First-principles data

Within r2SCAN, Ga diffusion via vacancies in RhSi [#62] (on Si's site, paired with a vacancy of Si, axes b < a < c) is found to have a Bader charge of Ga (in the lowest state) of 0.56 e, a magnetic moment of Ga (in the lowest state) of 0 μB, a relaxation volume (in the lowest state) of -1.4 Å³, a shortest Ga-Rh distance (in the lowest state) of 2.48 Å and a shortest Ga-Si distance (in the lowest state) of 2.62 Å.

A Zn atom (bonded to 6 O; to 5 O without the defect; 2.76 Å from the defect) at interstitial H (charge -1; as a hydroxyl; nearest metals Zn at 2.5 Å, Zn at 2.7 Å, Zn at 2.8 Å, Zn at 2.8 Å and Ga at 3.0 Å) in amorphous In-Ga-Zn-O (In:Ga:Zn = 1:1:4) was studied in r2SCAN (remark: not checked against measurements; a learned potential made the glass; metals trap two of the electrons, and in HSE06 such forms are almost never as stable as charge +1; without the cell's charged background, about 0.2 eV higher per unit of positive charge; with the core hole its sign may differ), where its initial-state Zn 1s binding-energy shift (relative to its element's mean in the defect-free film) equals -0.48 eV and its initial-state Zn 1s binding-energy shift (relative to the same atom without the defect) equals -0.16 eV.

Within binary-encounter-Bethe (BEB) theory on G0W0 levels//ωB97X-D3(BJ), gaseous GeH2(NMe3) (name: dihydrido(trimethylamine)germanium) (remark: not checked against measurements) is found to have an electron-impact ionization rate coefficient (Maxwellian electrons, kT = 2 eV) of 1.2e-15 m³/s, an electron-impact ionization rate coefficient (Maxwellian electrons, kT = 3 eV) of 6.4e-15 m³/s, an electron-impact ionization rate coefficient (Maxwellian electrons, kT = 5 eV) of 3.1e-14 m³/s and an electron-impact ionization rate coefficient (Maxwellian electrons, kT = 10 eV) of 1.4e-13 m³/s.

An O atom (bonded to 4 In; 2.61 Å from the defect) at an O vacancy holding one H (charge -1; as H on metal; the missing O was bonded to 4 In; nearest metals In at 1.5 Å, In at 2.1 Å, In at 2.2 Å, In at 2.5 Å and Zn at 3.7 Å) in amorphous In-Ga-Zn oxide (In:Ga:Zn = 5:1:6) was studied in r2SCAN (remark: such values missed their lab check; a learned potential made the glass; it may ionize in a larger cell; metals trap two of the electrons, and in HSE06 such forms are almost never as stable as charge +1), where its quadrupole coupling C_Q of ¹⁷O equals 2.58 MHz and its field-gradient asymmetry η equals 0.76.

Al(CH3)2Cl on Al3Ta(110) with Al termination and an Ta precoverage of 17.9 per nm² (1.4 nm² cell) was studied in rev-vdW-DF2 (remark: this method missed its lab check on clean surfaces; a bond is so stretched that an adsorbate may be little more than its pieces; an adsorbed state may be short-lived; it may split as it lands), where its adsorption energy (negative if bound) equals -3.53 eV and its change in adsorption energy from the clean surface (positive if weaker) equals -2.02 eV.

Within r2SCAN, a Zn atom (bonded to 4 O; 3.85 Å from the defect) at an O vacancy (charge +2; the missing O was bonded to 2 Ga and 1 Zn; nearest metals Zn at 1.9 Å, Ga at 2.5 Å, Ga at 2.8 Å, Ga at 2.8 Å and Ga at 3.2 Å) in non-crystalline Ga-Zn oxide of metal composition Ga:Zn = 2:1 (remark: such values missed their lab check; a learned potential made the glass) is found to have a quadrupole coupling C_Q of ⁶⁷Zn of -22.8 MHz and a field-gradient asymmetry η of 0.24.

Within r2SCAN, an O atom (neighbours Ga at 1.84 Å (which has 4 O), Zn at 1.93 Å (4 O), Zn at 1.96 Å (4 O)) in amorphous In-Ga-Zn-O (In:Ga:Zn = 1:2:1) (defect-free, quenched sample 8) (remark: not checked against measurements; a learned potential made the glass) is found to have an initial-state O 1s binding-energy shift (relative to its element's mean in the defect-free film) of 0.08 eV.

near-interface V_Ga, fully strained (pseudomorphic) Al0.5Ga0.5N on GaN(0001) (1.0 Å into the Al0.5Ga0.5N from interface 2, the N face, (000-1), of GaN against Al0.5Ga0.5N, at a site bonded to 4 N) was studied in HSE06 (remark: one site in one model; this method missed its lab check), where its transition level above valence band of GaN (0/-1) equals 1.28 eV, its transition level below conduction band of GaN (0/-1) equals 1.93 eV, its transition level above valence band of Al0.5Ga0.5N (0/-1) equals 1.64 eV, its transition level below conduction band of Al0.5Ga0.5N (0/-1) equals 2.50 eV, its transition level above valence band of GaN (-1/-2) equals 1.73 eV and its transition level below conduction band of GaN (-1/-2) equals 1.49 eV.